First-principles data

Calculations on PrIr2Sb2 (space group P4/nmm) with r²SCAN yield a ρ of 11.84 g/cm³, an energy relative to competing phases of 30 meV/atom and a total density of states (TDOS) at EF of 0.53 per eV per atom.

Calculations on La3PtSn3 (space group Pmmn) with r²SCAN yield a ρ of 7.71 g/cm³, an energy relative to competing phases of 97 meV/atom, a cohesion energy of 4.82 eV atom⁻¹ and a total density of states (TDOS) at EF of 0.83 per eV per atom.

Calculations on MgNiSnO4 (space group Imma) with r²SCAN yield a ρ of 5.52 g/cm³, an energy relative to competing phases of 19 meV/atom and a cohesion energy of 4.95 eV atom⁻¹.

Calculations on B31 rhodium germanide with DFT-LDA yield a ρ of 10.03 g/cm³, an energy relative to competing phases of -62 meV/atom and a total density of states (TDOS) at EF of 0.48 per eV per atom. Measurements on it find a density of 9.8 g/cm³.

Calculations on niobium germanium carbide MAX phase (space group P6_3/mmc) with r²SCAN yield a ρ of 7.82 g/cm³, an energy relative to competing phases of -7 meV/atom, a cohesion energy of 6.69 eV atom⁻¹ and a total density of states (TDOS) at EF of 0.33 per eV per atom. Experimentally, Nb2GeC (P63/mmc) has a density of 7.7 g/cm³ (theoretical density from lattice parameters).

Calculations on Hf2Pt3Zn (space group P4mm) with r²SCAN yield a ρ of 16.36 g/cm³, an energy relative to competing phases of 21 meV/atom, a cohesion energy of 6.25 eV atom⁻¹ and a total density of states (TDOS) at EF of 0.30 per eV per atom.

Calculations on Nb3B2 (space group P4/mbm) with DFT-LDA yield a ρ of 8.17 g/cm³, an energy relative to competing phases of -21 meV/atom and a total density of states (TDOS) at EF of 0.29 per eV per atom. Experimentally, it has a density of 8 g/cm³ (X-ray).

With r²SCAN, we obtain for Sc2NiGa3 (space group Cm) a ρ of 5.94 g/cm³, an energy relative to competing phases of 42 meV/atom, a cohesion energy of 4.21 eV atom⁻¹ and a total density of states (TDOS) at EF of 0.47 per eV per atom.

Calculations on K4MgBr6 (space group R-3c) with r²SCAN yield a ρ of 3.04 g/cm³, an energy relative to competing phases of 0 meV/atom and a cohesion energy of 3.11 eV atom⁻¹.

Calculations on La4Zn2O (space group Fd-3m) with r2SCAN+rVV10 yield a ρ of 6.73 g/cm³, an energy relative to competing phases of 25 meV/atom, a cohesion energy of 4.36 eV atom⁻¹ and a total density of states (TDOS) at EF of 0.46 per eV per atom.

With r²SCAN, we obtain for Ta5Nb5W2 (space group C2/m) a ρ of 13.65 g/cm³, an energy relative to competing phases of 8 meV/atom, a cohesion energy of 7.36 eV atom⁻¹ and a total density of states (TDOS) at EF of 1.07 per eV per atom.

With r²SCAN, we obtain for Y7Pt2Se2 (space group Imm2) a ρ of 6.90 g/cm³, an energy relative to competing phases of 18 meV/atom, a cohesion energy of 5.39 eV atom⁻¹ and a total density of states (TDOS) at EF of 0.72 per eV per atom.